With HSE06-D3(BJ)//r2SCAN+rVV10, we obtain for the etch step *In + *OH + HF(g) → *In-F + H2O(g) (HF turning OH into H2O) on hydroxylated bixbyite In₂O₃(111) (3.4 bridging OH nm⁻²) (cell area 1.78 nm²) (remark: not checked against measurements) a pre-reaction adsorption energy (negative = favorable) of -0.97 eV, a ΔE_rxn with reactants and products at infinite separation of -0.38 eV, a ΔEr for the most favorable site identified (isolated reactants → isolated products) of -0.38 eV and an E(adsorbed products) − E(separated reactants) of -1.24 eV.